Simulation summary

r2SCAN predicts that AgGeTeO$_6$ (C2/c, No. 15) (at 600 K) has a κ$_L$ along a in a single 100 nm grain of 4.4 W/m-K, a b-axis κ$_{ph}$ within one 100 nm crystallite of 4.5 W/m-K and a c-axis lattice thermal conductivity of a single 100 nm grain of 1.7 W/m-K.
r2SCAN predicts that SrLaCuS$_3$ (Pnma, No. 62) (at 600 K) has a κ$_L$ along a in a single 100 nm grain of 1.0 W/m-K, a b-axis κ$_{ph}$ within one 100 nm crystallite of 1.2 W/m-K and a c-axis lattice thermal conductivity of a single 100 nm grain of 0.95 W/m-K.
r2SCAN predicts that La2ReO5 (I4/m) (at 600 K) has a κ$_L$ along a in a single 100 nm grain of 2.3 W/m-K, a b-axis κ$_{ph}$ within one 100 nm crystallite of 2.3 W/m-K and a c-axis lattice thermal conductivity of a single 100 nm grain of 2.5 W/m-K.
r2SCAN gives SrBe$_2$N$_2$ (I4/mcm, No. 140) (at 600 K) a κ$_L$ along a in a single 100 nm grain of 9.3 W/m-K, a b-axis κ$_{ph}$ within one 100 nm crystallite of 9.3 W/m-K and a c-axis lattice thermal conductivity of a single 100 nm grain of 2.7 W/m-K.
r2SCAN predicts that SrAl$_2$P$_2$ (P6$_3$/mmc, No. 194) (at 300 K) has a κ$_L$ along a in a single 100 nm grain of 8.2 W/m-K, a b-axis κ$_{ph}$ within one 100 nm crystallite of 8.2 W/m-K and a c-axis lattice thermal conductivity of a single 100 nm grain of 3.4 W/m-K.
r2SCAN+rVV10 predicts that β-GeS$_2$ (P2$_1$/c, No. 14) (at 300 K) has a κ$_L$ along a in a single 100 nm grain of 1.3 W/m-K, a b-axis κ$_{ph}$ within one 100 nm crystallite of 1.3 W/m-K and a c-axis lattice thermal conductivity of a single 100 nm grain of 0.39 W/m-K.
r2SCAN+rVV10 predicts that ordered Rb$_{1.5}$K$_{0.5}$NaBi (P3m1, No. 156) (at 300 K) has a κ$_L$ along a in a single 100 nm grain of 0.70 W/m-K, a b-axis κ$_{ph}$ within one 100 nm crystallite of 0.70 W/m-K and a c-axis lattice thermal conductivity of a single 100 nm grain of 0.46 W/m-K.
r2SCAN predicts that Sr$_2$Fe$_3$O$_3$Se$_2$ (Pbam, No. 55) (at 600 K) has a κ$_L$ along a in a single 100 nm grain of 1.1 W/m-K, a b-axis κ$_{ph}$ within one 100 nm crystallite of 0.72 W/m-K and a c-axis lattice thermal conductivity of a single 100 nm grain of 1.8 W/m-K.
r2SCAN predicts that Zn$_2$(SeO$_3$)F$_2$ (Pnma, No. 62) (at 300 K) has a κ$_L$ along a in a single 100 nm grain of 2.2 W/m-K, a b-axis κ$_{ph}$ within one 100 nm crystallite of 3.1 W/m-K and a c-axis lattice thermal conductivity of a single 100 nm grain of 2.1 W/m-K.
r2SCAN gives Ho6WO12 (R-3) (at 600 K) a κ$_L$ along a in a single 100 nm grain of 1.8 W/m-K, a b-axis κ$_{ph}$ within one 100 nm crystallite of 1.8 W/m-K and a c-axis lattice thermal conductivity of a single 100 nm grain of 2.2 W/m-K.
r2SCAN gives AgZn$_2$BO$_4$ (I-42m, No. 121) (at 300 K) a κ$_L$ along a in a single 100 nm grain of 4.9 W/m-K, a b-axis κ$_{ph}$ within one 100 nm crystallite of 4.9 W/m-K and a c-axis lattice thermal conductivity of a single 100 nm grain of 3.3 W/m-K.
r2SCAN+rVV10 gives ZrSe$_2$S (P2$_1$/m, No. 11) (at 300 K) a κ$_L$ along a in a single 100 nm grain of 3.6 W/m-K, a b-axis κ$_{ph}$ within one 100 nm crystallite of 8.2 W/m-K and a c-axis lattice thermal conductivity of a single 100 nm grain of 0.54 W/m-K.
r2SCAN gives MgZn2CrN4 (Pmn21) (at 300 K) a κ$_L$ along a in a single 100 nm grain of 10 W/m-K, a b-axis κ$_{ph}$ within one 100 nm crystallite of 7.6 W/m-K and a c-axis lattice thermal conductivity of a single 100 nm grain of 8.8 W/m-K.
r2SCAN gives ZrS (P4/nmm, No. 129) (at 300 K) (remark: metallic, and in good metals electrons carry most of the heat; the lattice part leaves out scattering by electrons, so may be too high) a κ$_L$ along a in a single 100 nm grain of 7.0 W/m-K, a b-axis κ$_{ph}$ within one 100 nm crystallite of 7.0 W/m-K and a c-axis lattice thermal conductivity of a single 100 nm grain of 1.6 W/m-K.
r2SCAN predicts that LaBS$_3$ (Pna2$_1$, No. 33) (at 300 K) has a κ$_L$ along a in a single 100 nm grain of 0.85 W/m-K, a b-axis κ$_{ph}$ within one 100 nm crystallite of 1.2 W/m-K and a c-axis lattice thermal conductivity of a single 100 nm grain of 1.5 W/m-K.
r2SCAN gives CdGeO$_3$ perovskite (Pnma, No. 62) (at 600 K) a κ$_L$ along a in a single 100 nm grain of 3.0 W/m-K, a b-axis κ$_{ph}$ within one 100 nm crystallite of 3.1 W/m-K and a c-axis lattice thermal conductivity of a single 100 nm grain of 3.0 W/m-K.
r2SCAN gives BaLa$_2$ZnO$_5$ (I4/mcm, No. 140) (at 300 K) a κ$_L$ along a in a single 100 nm grain of 2.0 W/m-K, a b-axis κ$_{ph}$ within one 100 nm crystallite of 2.0 W/m-K and a c-axis lattice thermal conductivity of a single 100 nm grain of 2.2 W/m-K.
r2SCAN gives NaScSi$_2$O$_6$ (C2/c, No. 15) (at 600 K) a κ$_L$ along a in a single 100 nm grain of 2.1 W/m-K, a b-axis κ$_{ph}$ within one 100 nm crystallite of 2.0 W/m-K and a c-axis lattice thermal conductivity of a single 100 nm grain of 3.8 W/m-K.
r2SCAN+U gives InSnMoO$_6$ (P4$_2$nm, No. 102) (at 300 K) a κ$_L$ along a in a single 100 nm grain of 9.3 W/m-K, a b-axis κ$_{ph}$ within one 100 nm crystallite of 9.3 W/m-K and a c-axis lattice thermal conductivity of a single 100 nm grain of 9.6 W/m-K.
r2SCAN+U predicts that AgNiAuO4 (Imma) (at 300 K) has a κ$_L$ along a in a single 100 nm grain of 1.7 W/m-K, a b-axis κ$_{ph}$ within one 100 nm crystallite of 2.1 W/m-K and a c-axis lattice thermal conductivity of a single 100 nm grain of 1.5 W/m-K.
r2SCAN predicts that Ba$_2$LaSbO$_6$ (R-3, No. 148) (at 300 K) has a κ$_L$ along a in a single 100 nm grain of 1.1 W/m-K, a b-axis κ$_{ph}$ within one 100 nm crystallite of 1.1 W/m-K and a c-axis lattice thermal conductivity of a single 100 nm grain of 1.2 W/m-K.
r2SCAN+rVV10 gives Ba$_2$CaGa$_2$P$_4$ (C2/m, No. 12) (at 600 K) a κ$_L$ along a in a single 100 nm grain of 0.90 W/m-K, a b-axis κ$_{ph}$ within one 100 nm crystallite of 1.8 W/m-K and a c-axis lattice thermal conductivity of a single 100 nm grain of 0.83 W/m-K.
r2SCAN predicts that ordered Ba$_{1.5}$Ca$_{0.5}$Si (Ibam, No. 72) (at 600 K) has a κ$_L$ along a in a single 100 nm grain of 0.40 W/m-K, a b-axis κ$_{ph}$ within one 100 nm crystallite of 0.44 W/m-K and a c-axis lattice thermal conductivity of a single 100 nm grain of 0.68 W/m-K.
r2SCAN predicts that YbTaO$_4$ (P2/c, No. 13) (at 300 K) has a κ$_L$ along a in a single 100 nm grain of 4.8 W/m-K, a b-axis κ$_{ph}$ within one 100 nm crystallite of 3.3 W/m-K and a c-axis lattice thermal conductivity of a single 100 nm grain of 5.1 W/m-K.